First-principles data

Crystal & Space group & Method & ΔE_mix vs. C2/c SiO2 and C2/c TiO2 [meV atom⁻¹] \\
\hline
Ti2SiO6 & Cc & GGA-PBEsol & 6.246 \\